When CaYAu2Sn2 (space group P-3m1) is calculated with rev-vdW-DF2, the atomic volume is 24.5 Å³/atom.
When AcCd2BiO6 (space group R3) is calculated with MGGAC, the electron effective mass m* is 0.30 m_e.